La6Ru6Zn2Cd (space group Immm) by r2SCAN -> mean atomic volume 22.1 Å³ per atom
GaAlBN₃ (space group Cc), neutral B_Al center, 36-site supercell, all Δμ = 0 relative to the elemental phases by PBEsol -> formation energy E_f 1.38 eV
Mg2RhAl4Ge2 (space group C2/m), Sn substituting for Al, 1 in 16 by HSE12s -> mean density of states in a window of roughly ±0.4 eV centred on E_F 0.217 states/eV per atom
CsCuAs(010) surface (space group C2/m), film 6.2 angstroms in thickness by vdW-DF-cx (remark: doubtful: the gap is so narrow that the bands may be crossed or inverted) -> computed direct band gap 0.156 eV
VB (space group Pnma), (001) surface, 6.4 Å film by r2SCAN -> mean density of states in a window of roughly ±0.2 eV centred on E_F 0.659 states/eV per atom
WMoSe₂Te₂ (space group P-3m1), substitutional vanadium on the tungsten site, 1/6 substitution by r²SCAN+rVV10 (remark: doubtful) -> total spin magnetic moment of the cell 0.248 μB, maximum spin magnetic moment on a single atom 0.285 μB
Ruddlesden–Popper Sr₃Ti₂O₇ (space group I4/mmm), Hf_Sr center (9-fold site), dopant: Hf, 16.7% by WC (remark: doubtful: the cells may be in different spin or electronic states, so their differences needn't come from the stated change) -> computed widest gap in the density of states around E_F 2.549 eV [measured: undoped Sr3Ti2O7 (layered perovskite, I4/mmm): band gap = 3.2 eV]
FePtPd₂ (space group P4/mmm), neutral Pd_Fe center, 32-site supercell, all Δμ = 0 relative to the elemental phases by r2SCAN -> formation energy E_f 0.54 eV
zinc gallium selenide (ZnGa₂Se₄) (space group P-42m), Ge_Ga center, 1/8 substitution by LDA -> computed widest gap in the density of states around E_F 0.595 eV, computed ε(lowest unoccupied) − ε(highest occupied) 0.000 eV [measured: undoped ZnGa2Se4 (phase not stated): band gap = 2.2 eV (298 K, approximate)]
magnesium orthogermanate (Mg₂GeO₄) (space group R-3), neutral V_Mg center (site 1 of 2), 42-site supercell, all Δμ = 0 relative to the elemental phases by HSE06 (remark: doubtful: it includes the strain energy of another functional's geometry) -> formation energy E_f 10.63 eV
V₅Cr₄Ni(110) surface (space group P4/mmm), film 8.2 angstroms in thickness by HSE06 -> computed energy band gap 0.00 eV
ordered Bi₂S₂.₅Se₀.₅ (space group C2/m) by LDA -> computed direct band gap 0.667 eV
Nb2WSi3C6 (space group P3m1), neutral Si vacancy (site 1 of 3), 48-atom cell by r2SCAN -> mean density of states in a window of roughly ±0.4 eV centred on E_F 0.297 states/eV per atom
ordered Ge₀.₆Si₀.₄ (space group I-4m2), neutral Siᵢ center, supercell of 30 atoms, under silicon-rich conditions by LDA (remark: doubtful: it includes the strain energy of another functional's geometry) -> formation energy E_f 3.38 eV
Mg₄Zn₄S₅Te₃ (space group P3m1), As_Te center (site 3 of 3), 1/9 substitution by BEEF-vdW -> computed ε(lowest unoccupied) − ε(highest occupied) 0.000 eV
MgCd₃STe₃ (space group P3m1) by r²SCAN+D4+SOC -> hole effective mass (harmonic mean over directions) 0.254 m_0
Cd₃ZnSn₂O₈ (space group Pm), neutral Zn_Sn center (site 2 of 2), simulation box of 28 atoms by PBEsol -> total spin magnetic moment of the cell 2 μB, maximum spin magnetic moment on a single atom 0.295 μB
MnPdGa2 (space group P4/mmm), (110) surface, 7.9 Å film by HSE12s -> net magnetization 0.99 Bohr magnetons per atom
Ba₃MgTaNbO₉ (space group P3m1), neutral V_O center (next to 1 Mg and 1 Ta), 30-site supercell, all Δμ = 0 relative to the elemental phases by MACE-MPA-0 (machine-learned potential) -> formation energy E_f 5.96 eV
MgGa₆Al (space group P4/mmm) by LDA -> formation energy per atom -0.03 eV atom⁻¹
Y6Al2N (space group Fm-3m) by r2SCAN -> mean density of states in a window of roughly ±0.2 eV centred on E_F 0.788 states/eV per atom
NaPS₃ (space group P2₁/m), Cl_S center (site 1 of 5), 1/24 substitution by HSE06 -> computed widest gap in the density of states around E_F 1.505 eV, computed ε(lowest unoccupied) − ε(highest occupied) 1.505 eV, total spin magnetic moment of the cell 1 μB, maximum spin magnetic moment on a single atom 0.214 μB
MgI2 (space group R-3m) by HSE06+D3 -> computed energy band gap 4.49 eV
AgHg₂AlTe₄ (space group I-42m) by PET-MAD-S 1.6+D3(BJ) (machine-learned potential) -> formation energy per atom -0.29 eV atom⁻¹